[r²SCAN] MgGe₂O₅ (space group P1̄, triclinic): mean electron effective mass = 0.33 m_e
[SOGGA] Mn₆Si₃Ge (space group R3m, rhombohedral), external pressure of 3 GPa: calculated band gap = 0.00 eV
[GGA-PBEsol] Ti₃Co₅ (space group Cmmm, orthorhombic): volume = 11.7 Å³/atom
[optB88-vdW] Hf2ZrNi4Si4 (space group Immm), +2% uniaxial strain along [001]: density of states within about 0.4 eV of the Fermi level = 0.394 states/eV per atom
[r²SCAN+rVV10] Nb2O5 (space group Pmma), +2% biaxial strain in the (001) plane: hole mass (harmonic mean over directions) = 1.864 m_e
[GGA-PBEsol] PuGa (space group R-3m) (remark: not the ground state): lowest optical phonon at the zone centre (negative if imaginary) = 80.15 cm⁻¹
[TPSS] 15R-ZnS, biaxial ε_∥ = +3%, (0001) plane: calculated smallest direct gap = 2.080 eV; vs observed: unstrained ZnS (zincblende, F-43m): band gap = 3.66 eV (300 K)
[r²SCAN] Ta₄FeCu₃ (space group P4/mmm, tetragonal), with the lattice vectors of Zr₄FeCu₃: density of states within about 0.2 eV of the Fermi level = 0.829 states/eV per atom, spin polarisation near the Fermi level = 18.52 %, shear modulus (Hill average) = 16.57 GPa, Young's modulus (Hill average) = 46.95 GPa, elastic constant C11 = 112.5 GPa, elastic constant C12 = 86.33 GPa
[HSE06] α-Li₃N, biaxial ε_∥ = -1%, (0001) plane: calculated smallest direct gap = 2.248 eV
[LDA] Zr₂Zn₃Al₃ (space group Pmmm, orthorhombic), biaxial ε_∥ = +0.75%, (100) plane: density of states within about 0.2 eV of the Fermi level = 0.300 states/eV per atom
[GGA-PBEsol] WMo₂Se₄Te₂ (space group P6̄m2, hexagonal): calculated smallest direct gap = 0.573 eV
[GGA-PBEsol] Mo₂Ni₃Au₃ (space group Pmmn, orthorhombic): volume = 14.0 Å³/atom
[PET-OMat-S (machine-learned potential)] GeSi₂C₂Sn (space group I4̄m2, tetragonal): elastic constant C44 = 96.73 GPa, Poisson's ratio (Hill average) = 0.237, Vickers hardness (empirical estimate) = 10.84 GPa, longitudinal speed of sound in a polycrystal = 6.592 km/s, transverse speed of sound in a polycrystal = 3.869 km/s, elastic Debye temperature = 510.2 K
[r²SCAN] LaIrGe₂ (space group Cmcm, orthorhombic): volume = 20.9 Å³/atom
[r²SCAN+rVV10] ZrTaSnTe₆ (space group Cm, monoclinic): volume = 30.6 Å³/atom
[r²SCAN] Fe₅Co₆In (space group Immm, orthorhombic), biaxial ε_∥ = +1.6%, (001) plane: net magnetic moment = 2.08 μB/atom
[GGA-PBEsol] Sn₆S₂PoTe₃ (space group C2/m, monoclinic), ε_[010] = +2.25%, uniaxial (remark: doubtful): refractive index at 589 nm = 3.571
[r²SCAN] In₅GaP₄Sb₂ (space group Cm, monoclinic), biaxial ε_∥ = -0.8%, (001) plane: energy relative to the unstrained cell = 1.187 meV/atom, mean in-plane stress, positive in tension = -0.850 GPa
[SevenNet-l3i5 (machine-learned potential)] Li₄IrO₄ (space group I4/m, tetragonal) (remark: not the ground state): volume = 10.9 Å³/atom
[TASK] Ni₈N (space group Fm3̄m, cubic), in the ferromagnetic phase: net magnetic moment = 0.49 μB/atom
[SevenNet-0 (machine-learned potential)] LiLuRhSb (space group F4̄3m, cubic): shear modulus (Hill average) = 20.88 GPa, Young's modulus (Hill average) = 59.02 GPa, elastic constant C11 = 121.1 GPa, elastic constant C12 = 110.5 GPa, elastic constant C44 = 47.06 GPa, Poisson's ratio (Hill average) = 0.414
[GGA-PBEsol] MnFeSn (space group Pnma, orthorhombic): volume = 14.5 Å³/atom
[B3LYP] CuGaP₂Se₆ (space group P3̄1c, trigonal): calculated smallest direct gap = 1.597 eV
[HSE06] Y₂NiZn (space group P2₁/m, monoclinic): density of states within about 0.2 eV of the Fermi level = 0.658 states/eV per atom
[PET-MAD-S 1.6 (machine-learned potential)] TiPt2Al (space group P4/mmm): volume = 14.8 Å³/atom
[r²SCAN] LaYCu₂Si₂ (space group P3̄m1, trigonal): formation energy = -0.72 eV/atom
[r²SCAN] IrHgS₄ (space group P2/m, monoclinic): volume = 19.7 Å³/atom
[SevenNet-0 (machine-learned potential)] Cu₂Mo₂O₇ (space group P1̄, triclinic): shear modulus (Hill average) = 18.99 GPa, Young's modulus (Hill average) = 51.36 GPa, Poisson's ratio (Hill average) = 0.352, longitudinal speed of sound in a polycrystal = 4.058 km/s, transverse speed of sound in a polycrystal = 1.939 km/s, elastic Debye temperature = 277.0 K
[r²SCAN+D4] C₈H₄P₂ (space group P2₁/c, monoclinic): hole mass (harmonic mean over directions) = 1.599 m_e
[AK13] beta-SnSe (space group Cmcm, orthorhombic), biaxial ε_∥ = +1.5%, (001) plane: mean electron effective mass = 0.25 m_e
[GGA-PBEsol] TiCoCu (space group I4mm, tetragonal), biaxial ε_∥ = +2.4%, (001) plane: volume = 12.6 Å³/atom
[optB88-vdW] Mg4Sn3 (space group Immm): density of states within about 0.2 eV of the Fermi level = 0.407 states/eV per atom